DFT results

[hybrid DFT (HSE06)] Ru3Si in P4/mmm: formation energy from the elements = -0.34 eV/atom
[DFT (r2SCAN)] WNbC2 in P31m: formation energy from the elements = -0.10 eV/atom
[PBEsol+SOC] Ba2ZnSn in Fm-3m: formation energy from the elements = -0.47 eV/atom
[r2SCAN+SOC] PtCuAl2 in Cmme: formation energy from the elements = -0.65 eV/atom
[hybrid DFT (HSE06)] NaZnSb in P-6m2: formation energy from the elements = -0.34 eV/atom
[PET-OMAD-S (machine-learned potential)] Ag2HgGeTe4 in I-42m: formation energy from the elements = -0.04 eV/atom
[r2SCAN+rVV10] Cu4PtAl5 in P4/mmm (remark: doubtful: it includes the strain energy of another functional's geometry): formation energy from the elements = -0.35 eV/atom
[DFT (r2SCAN)] YC6 in R-3m: formation energy from the elements = -0.13 eV/atom
[PET-OMat-S (machine-learned potential)] antiperovskite Sc3InN in Pm-3m: formation energy from the elements = -1.15 eV/atom
[rMS-RPBEl] LaHf2In3 in P4/mmm (remark: doubtful: it includes the strain energy of another functional's geometry): formation energy from the elements = -0.24 eV/atom
[revTPSS] ordered In0.5Al0.25Ga0.25P0.5Sb0.5 in Cm (remark: doubtful: it includes the strain energy of another functional's geometry): formation energy from the elements = -0.14 eV/atom
[PET-OMat-S+D3(BJ) (machine-learned potential)] LiTiRuBi in F-43m: formation energy from the elements = -0.33 eV/atom